We ran DD-RSH-CAM on interstitial nickel (Ni_i) in cubic AlP and found that its Ni–P nearest-neighbour bond length for charge +2 is 2.39 Å and its Ni–P nearest-neighbour bond length for charge +1 is 2.37 Å.